Task: estimate the rev-vdW-DF2 result for a 4-layer stack of InSe in AbbA BccB AbbA BccB stacking (sites lettered from the bottom, anions in capitals, in an applied vertical field D/ε0, positive upward, atoms held fixed, steps are vacuum above minus below, without the applied field's own drop) (remark: not checked against measurements).
Answer: potential jump in a 2 V/nm applied perpendicular field 6004.7 mV

Q: What does LDA give for an α-In2Se3 homobilayer in the AcBbA BcCaB configuration with both tetrahedrally coordinated sides at the interface (sites lettered from the bottom, anions in capitals, in an applied vertical field D/ε0, positive upward, atoms held fixed, steps are vacuum above minus below, without the applied field's own drop) (remark: not checked against measurements)?
A: The potential jump in a 2 V/nm applied perpendicular field is 3400.0 mV.

Q: What does LDA give for a 180°-twisted SnSe2 bilayer with AbC AcB stacking (sites lettered from the bottom, anions in capitals, in an applied vertical field D/ε0, positive upward, atoms held fixed, steps are vacuum above minus below, without the applied field's own drop) (remark: not checked against measurements)?
A: The potential jump in a 2 V/nm applied perpendicular field is 2201.7 mV.

Task: estimate the rev-vdW-DF2 result for a parallel bilayer of WSe2 in AbA BcB stacking (sites lettered from the bottom, anions in capitals, in an applied vertical field D/ε0, positive upward, atoms held fixed, steps are vacuum above minus below, without the applied field's own drop) (remark: not checked against measurements).
Answer: potential jump in a 2 V/nm applied perpendicular field 2213.5 mV

Task: estimate the rev-vdW-DF2 result for a bilayer of α-In2Se3-type In2S3 (fourfold side up) on α-In2Se3-type In2S3 (fourfold side down) in AbBcA BaCcB stacking (sites lettered from the bottom, anions in capitals, in an applied vertical field D/ε0, positive upward, atoms held fixed, steps are vacuum above minus below, without the applied field's own drop) (remark: not checked against measurements).
Answer: potential jump in a 2 V/nm applied perpendicular field 3201.6 mV

Q: What does LDA give for a 4-monolayer WS2 film in the AbA/BcB/CaC/AbA configuration (sites lettered from the bottom, anions in capitals, in an applied vertical field D/ε0, positive upward, atoms held fixed, steps are vacuum above minus below, without the applied field's own drop) (remark: not checked against measurements)?
A: The potential jump in a 2 V/nm applied perpendicular field is 3906.9 mV.